Computed values

Compound	Space group	System	Theory	Remark	Result
ZrTa₂C₃	P3̄m1	neutral tantalum antisite on the zirconium site, 24-atom cell	LDA	-	D(E) averaged from about 0.4 eV below to about 0.4 eV above EF 0.310 states/eV per atom
Zr₂TaNbN₄	Pmm2	scandium on the zirconium site (site 1 of 2), 25% Sc	LDA	-	D(E) averaged from about 0.4 eV below to about 0.4 eV above EF 0.345 states/eV per atom
LiAu2	P-3m1	neutral Li interstitial, under +1.2% of biaxial strain in the (0001) plane ({111} on the underlying cubic axes), 27-atom cell	PBEsol	-	D(E) averaged from about 0.4 eV below to about 0.4 eV above EF 0.241 states/eV per atom
Sn2SSeTe2	P3m1	-	LDA	-	D(E) averaged from about 0.4 eV below to about 0.4 eV above EF 0.411 states/eV per atom; polycrystalline shear modulus in the Voigt-Reuss-Hill approximation 13.39 GPa; E_Hill 35.88 GPa; C11 82.42 GPa; C12 43.20 GPa; C13 22.22 GPa
Nb₂WMoS₈	Cm	-	optB88-vdW	doubtful	D(E) averaged from about 0.4 eV below to about 0.4 eV above EF 0.436 states/eV per atom
Sr₂AlGaGe₂	Pmm2	-	r²SCAN	-	D(E) averaged from about 0.4 eV below to about 0.4 eV above EF 0.377 states/eV per atom; ΔE_mix vs. P6̄m2 SrAlGe and P6̄m2 SrGaGe 1.874 meV atom⁻¹
MgLaAuAl	F4̄3m	neutral lanthanum antisite on the aluminum site, 32-atom cell	LAK	-	D(E) averaged from about 0.4 eV below to about 0.4 eV above EF 0.447 states/eV per atom
Hf₃TaSi₈	C222	neutral silicon vacancy (next to 4 Hf, 9 Si and 1 Ta), 24-atom cell	PBE	-	D(E) averaged from about 0.4 eV below to about 0.4 eV above EF 0.365 states/eV per atom